Calculated properties

## hexagonal lanthanum oxide (P-3m1, no. 164), La-site Sc (ScLa), charge -1, spin 1/2, about Cs symmetry, nucleus: La with 7 O at 2.32 to 2.75 Å, 3.98 Å from the atom with the most spin, mean of 2 alike
r²SCAN on HSE06 geometries results
remark: hardly checked against measurements for such a metal; the cell is far too small for this state; the orbital term is left out, and may be large; the isotropic part lacks core polarization
¹³⁹La Fermi contact hyperfine coupling: 15.9 MHz
anisotropic ¹³⁹La hyperfine coupling constant b (A∥ = a + 2b): -0.35 MHz